First-principles data

trigonal GaO3Sn in P-31m by PBEsol -> elastic constant C13 67.15 GPa, elastic constant C33 131.8 GPa, elastic constant C44 28.34 GPa, Poisson's ratio (Hill average) 0.323, longitudinal speed of sound in a polycrystal 5.618 km/s, transverse speed of sound in a polycrystal 2.874 km/s
hexagonal CsSbZn in P63/mmc by PBEsol -> elastic constant C13 8.16 GPa, elastic constant C33 40.04 GPa, elastic constant C44 12.38 GPa, Poisson's ratio (Hill average) 0.228, longitudinal speed of sound in a polycrystal 3.204 km/s, transverse speed of sound in a polycrystal 1.902 km/s
hexagonal AgCu in P-6m2 by PBEsol -> elastic constant C13 94.06 GPa, elastic constant C33 225.1 GPa, elastic constant C44 39.46 GPa, Drude plasma energy (mean over directions) 8.556 eV, Drude plasma energy (in the basal plane) 8.541 eV, Drude plasma energy (along c) 8.586 eV
rhombohedral Cu3NbS3Se in R3m by PBEsol -> elastic constant C13 31.79 GPa, elastic constant C33 74.48 GPa, elastic constant C44 36.53 GPa, Poisson's ratio (Hill average) 0.241, longitudinal speed of sound in a polycrystal 4.192 km/s, transverse speed of sound in a polycrystal 2.448 km/s
tetragonal EuPtSiSn2 in I4mm by r2SCAN -> elastic constant C13 65.54 GPa, elastic constant C33 130.7 GPa, elastic constant C44 37.33 GPa, largest spin moment on one atom 6.902 μB, Poisson's ratio (Hill average) 0.317, longitudinal speed of sound in a polycrystal 3.800 km/s
rhombohedral ordered AlAs0.2Sb0.8 in R3m by PBEsol -> elastic constant C13 30.96 GPa, elastic constant C33 108.9 GPa, elastic constant C44 26.70 GPa, Poisson's ratio (Hill average) 0.273, Vickers hardness (empirical estimate) 4.549 GPa, longitudinal speed of sound in a polycrystal 4.833 km/s
tetragonal GeMg2N4Sn in I-4 by PBEsol -> elastic constant C13 121.8 GPa, elastic constant C33 176.6 GPa, elastic constant C44 111.8 GPa, Poisson's ratio (Hill average) 0.290, longitudinal speed of sound in a polycrystal 6.971 km/s, transverse speed of sound in a polycrystal 3.791 km/s
rhombohedral SSc2Si in R-3m by HSE06 -> elastic constant C13 57.47 GPa, elastic constant C33 157.6 GPa, elastic constant C44 72.67 GPa, Poisson's ratio (Hill average) 0.254, longitudinal speed of sound in a polycrystal 6.805 km/s, transverse speed of sound in a polycrystal 3.909 km/s
Fe2Ni3Au in P4/mmm by r2SCAN (remark: doubtful: it relaxed to a cell whose proportions differ from the given one's by over 8%) -> elastic constant C13 181.5 GPa, elastic constant C33 190.9 GPa, elastic constant C44 90.95 GPa, largest spin moment on one atom 3.148 μB, Poisson's ratio (Hill average) 0.402, longitudinal speed of sound in a polycrystal 4.640 km/s
tetragonal IrNi in P4/mmm by PBEsol -> elastic constant C13 248.1 GPa, elastic constant C33 378.4 GPa, elastic constant C44 202.9 GPa, Poisson's ratio (Hill average) 0.296, longitudinal speed of sound in a polycrystal 5.457 km/s, transverse speed of sound in a polycrystal 2.937 km/s
RbTlSn2Cl6 in R3 by PBEsol -> elastic constant C13 10.24 GPa, elastic constant C33 10.32 GPa, elastic constant C44 4.39 GPa, Poisson's ratio (Hill average) 0.395, longitudinal speed of sound in a polycrystal 2.018 km/s, transverse speed of sound in a polycrystal 0.841 km/s
V2PdCu in P4/mmm by PBEsol -> elastic constant C13 153.0 GPa, elastic constant C33 305.1 GPa, elastic constant C44 127.0 GPa, Drude plasma energy (mean over directions) 5.154 eV, Drude plasma energy (in the basal plane) 5.585 eV, Drude plasma energy (along c) 4.160 eV
BaSnTeO6 in P-6c2 by PBEsol -> elastic constant C13 47.84 GPa, elastic constant C33 102.9 GPa, elastic constant C44 28.29 GPa, Poisson's ratio (Hill average) 0.319, longitudinal speed of sound in a polycrystal 4.990 km/s, transverse speed of sound in a polycrystal 2.572 km/s
hexagonal CoSe (cobalt monoselenide) in P63/mmc by r2SCAN -> elastic constant C13 108.3 GPa, elastic constant C33 189.5 GPa, elastic constant C44 40.98 GPa, Poisson's ratio (Hill average) 0.344, longitudinal speed of sound in a polycrystal 5.088 km/s, transverse speed of sound in a polycrystal 2.482 km/s
tetragonal Cu2SbTi in P4/mmm by HSE06 -> elastic constant C13 74.34 GPa, elastic constant C33 177.6 GPa, elastic constant C44 64.73 GPa, Poisson's ratio (Hill average) 0.284, longitudinal speed of sound in a polycrystal 5.068 km/s, transverse speed of sound in a polycrystal 2.784 km/s
rhombohedral Hf2InN in R-3m by HSE06 -> elastic constant C13 96.82 GPa, elastic constant C33 254.1 GPa, elastic constant C44 76.52 GPa, Poisson's ratio (Hill average) 0.253, longitudinal speed of sound in a polycrystal 4.761 km/s, transverse speed of sound in a polycrystal 2.736 km/s